LaCuO3 (space group R-3c), -1.2% uniaxial strain along [11-20] by OFR2 → N(E) within ~0.2 eV of EF 0.269 states/eV per atom
Au4CaSb2 (space group R-3m) by MS-PBEl → N(E) within ~0.2 eV of EF 0.284 states/eV per atom